Computed values

Task: estimate the DFT-PBEsol result for Ga5AgS8 (space group F-43m, cubic) (on the lattice of Sc5AgS8).
Answer: computed band gap 0.00 eV

Q: What does DFT (r2SCAN) give for Ra2MgF6 (space group I4/mmm, tetragonal) (remark: without LO-TO splitting)?
A: The highest zone-center phonon is 554 cm⁻¹.

Task: estimate the hybrid DFT (HSE06) result for InAl2NAs2 (space group Cm, monoclinic) (at 8 GPa).
Answer: volume 17.9 Å³ per atom

Task: estimate the hybrid DFT (HSE06) result for Cd2Mg3ZnS2Se4 (space group P1).
Answer: mean distance from Mg to its 4 nearest neighbours 2.539 Å

Task: estimate the PET-OMat-S (machine-learned potential) result for Ti2CuAl3 (space group Pm, monoclinic).
Answer: volume 15.6 Å³ per atom

Task: estimate the DFT (r2SCAN) result for Ca2CuNi2 (space group Immm, orthorhombic).
Answer: volume 18.2 Å³ per atom

Task: estimate the DFT (r2SCAN) result for ordered Co2Ge0.5Si0.5 (space group P4/mmm, tetragonal) (remark: doubtful).
Answer: formation energy 0.11 eV per atom

Task: estimate the DFT (LDA) result for CuCrO2 (space group Cmcm, orthorhombic) (at 4.5 GPa).
Answer: magnetic moment 0.00 μB per atom

Task: estimate the DFT (r2SCAN) result for La4BiAsSb2 (space group P2/m, monoclinic).
Answer: density 6.551 g/cm³, mean distance to the nearest neighbour 3.217 Å, lattice constant a 7.957 Å, lattice constant b 4.591 Å, lattice constant c 7.969 Å and β of the conventional cell 109.4 °

Q: What does SevenNet-l3i5 (machine-learned potential) give for V4GaGe (space group P4/mmm)?
A: The volume is 13.9 Å³ per atom.

Task: estimate the r²SCAN+SOC result for TiMoZn4 (space group P4/mmm, tetragonal).
Answer: volume 14.4 Å³ per atom

Task: estimate the PET-MAD-S 1.6+D3(BJ) (machine-learned potential) result for Li2InAlTe4 (space group I-4, tetragonal).
Answer: shear modulus (Hill average) 13.32 GPa, Young's modulus (Hill average) 34.54 GPa, elastic constant C11 38.75 GPa, elastic constant C12 20.50 GPa, elastic constant C13 24.07 GPa and elastic constant C33 41.04 GPa